First-principles data

Crystal & Space group & Case & Theory & Remark & Result \\
\hline
cubic Ba6HfO8 & Fm-3m & neutral vacancy on the O sublattice (6-fold site), 30 atoms per supercell, pure elements as reference & rMS-RPBEl & doubtful: it includes the strain energy of another functional's geometry & formation energy 6.38 eV \\
tetragonal LaCuAuGe2 & I-4m2 & (100) face, 4.3 Å slab & SevenNet-0 (machine-learned potential) & - & surface energy 0.79 J/m² \\
monoclinic Fe3PdPt3Ni2 & Cm & - & OFR2 & doubtful: it includes the strain energy of another functional's geometry & energy of mixing from Fe3Pt4Ni2 and Fe3Pd4Ni2 in the C2/m structure 1.16 meV/atom \\
monoclinic Sr2CaIn2As4 & C2/m & (110) face, 8.1 Å slab & LDA & - & ionization energy 4.45 eV \\
cubic Ca6TaO8 & Fm-3m & - & r²SCAN & - & density of states within about 0.4 eV of the Fermi level 0.312 states/eV per atom \\
trigonal Mg2Cd2S3Te & P3m1 & - & r²SCAN & - & formation energy -1.11 eV per atom \\
monoclinic In5Ga2Sn4 & C2/m & Sn-site Pb (8-fold site), 1/12 substitution & PBEsol & doubtful & density of states within about 0.4 eV of the Fermi level 0.445 states/eV per atom \\
rhombohedral Ti2PS2 & R-3m & - & r2SCAN+D3(BJ) & - & volume 17.5 Å³ per atom \\
orthorhombic TiIrO4 & Pmn2_1 & neutral vacancy on the O sublattice (next to 2 Ir and 1 Ti), periodic cell with 48 atoms & r²SCAN & - & mean outward shift of the defect site's first shell of neighbours -0.002 Å; largest shift of a host atom 0.188 Å \\
rhombohedral Cd2Zn5S7 & R3m & neutral vacancy on the Zn sublattice (site 1 of 5), periodic cell with 42 atoms & r²SCAN & - & mean outward shift of the defect site's first shell of neighbours -0.023 Å; largest shift of a host atom 0.232 Å \\
monoclinic In3Al2NP4 & Cm & (010) face, 3.9 Å slab & HSE06 & - & electron affinity 3.30 eV \\
trigonal Ta3V8Au & P3m1 & - & PBEsol & - & formation energy -0.05 eV per atom \\